| compound | space group | case | theory | result |
|---|---|---|---|---|
| AcAuSn | P63mc | - | r2SCAN+rVV10 | bulk modulus K 73 GPa |
| As₂Pr₂TiZr | #115 | - | r2SCAN meta-GGA | average volume per atom 23 Å^3/atom |
| RhIrSb2 | P21/m | no spin | r2SCAN meta-GGA | theoretical VBM–CBM gap 0.0 eV |
| Ba3CrSbO3 | P63/m | double counting: following, kelvin: 600 | PBEsol+DMFT at 600 K | percentage of magnetic-ion-derived states at the poorer edge of the DMFT gap Eg, reported as 0 if Eg is zero or set by a wide band 9 % |